| Compound | Symmetry | Case | Functional | Seebeck coefficient (1e+18 cm⁻³ doping, 600 K) [μV K⁻¹] | Seebeck coefficient (1e+19 cm⁻³ doping, 600 K) [μV K⁻¹] | Seebeck coefficient (1e+20 cm⁻³ doping, 600 K) [μV K⁻¹] | Seebeck coefficient (1e+21 cm⁻³ doping, 600 K) [μV K⁻¹] |
|---|---|---|---|---|---|---|---|
| ZnSb₂F₈ | C2/m, monoclinic | holes | HSE06 + spin-orbit coupling | 780 | 581 | 383 | 186 |